Calculated properties

We ran DFT-PBEsol on a Fe_Ge center in stannite-type HgCu₂GeS₄ (1 in 4) (remark: doubtful: the moment doesn't fit the electron count, so bands are partly filled on this k-mesh) and found that its total spin magnetic moment of the cell is 3.778 μ_B and its maximum site-projected spin moment is 2.941 μ_B.